When neutral $\mathrm{Li_{i}}$ in NbWS$_2$Se$_2$ (P$\bar{6}$m2) (24-atom simulation cell) is calculated with PBE+D3(BJ), the largest displacement of a host atom is 0.988 Å.

When the (11-20) surface of CsNaCl2 (R-3m) (6.7 Å film) is calculated with DFT (PBE), the conduction band minimum below the vacuum level is 1.50 eV.

We ran DFT (PBE) on ordered Ga$_{0.6}$Al$_{0.4}$As (100) (Imm2) (4.1 Å thin film) and found that its E$_{surf}$ is 0.50 J/m2.

When PdNi$_2$ (11$\bar{2}$0) (P$\bar{3}$m1) (6.5 Å thin film) is calculated with SevenNet-l3i5 (machine-learned potential), the E$_{surf}$ is 1.90 J/m2.

We ran PBE+D3 on the (010) surface of Mg2Zn3Te5 (R3m) (6.6 Å film) and found that its conduction band minimum below the vacuum level is 3.19 eV.

When a two-dimensional structure of BiSb$_3$Te$_6$ (Cm) (number of layers: 1) is calculated with PBE+D3(BJ), the mean nearest-neighbour distance is 3.020 Å, the distance between the outermost atomic planes is 7.476 Å, the a-axis length is 4.263 Å and the b lattice parameter is 7.395 Å.

When a two-dimensional structure of TaSnSe$_2$S$_2$ (Pm) (number of layers: 1) is calculated with PBE+D3(BJ) (remark: doubtful), the work function Φ is 5.28 eV.

We ran DFT-LDA on Hf$_4$C$_3$N (R$\bar{3}$m) and found that its density of states N(E) averaged over approximately E$_F$ ± 0.2 eV is 0.153 states/eV per atom.

We ran DFT (r2SCAN) on CdHg4S5 (Imm2) and found that its a-axis length is 4.195 Å, its b lattice parameter is 20.95 Å and its c is 5.921 Å.

When the (100) surface of ScNbB2 (Pmn21) (9.5 Å film) is calculated with DFT (PBE), the work function Φ is 3.50 eV.

We ran DFT (PBE) on PbCaH4 (Pmn21) and found that its density of states N(E) averaged over approximately E$_F$ ± 0.4 eV is 0.034 states/eV per atom.

We ran PET-OMat-S+D3(BJ) (machine-learned potential) on neutral $\mathrm{V_{Ga}}$ (site 2 of 2) in ordered Ga$_{0.5}$Al$_{0.5}$P (Cm) (32-atom host supercell, chemical potentials taken from the elemental phases) and found that its ΔE$_f$ is 4.46 eV.